First-principles data

## Cs3RbBa4As2Sb2 [I4mm]
hybrid DFT (HSE06) results
ΔE_mix vs. P4mm Cs2Ba2AsSb and P4mm Rb2Ba2AsSb: 0.054 meV atom⁻¹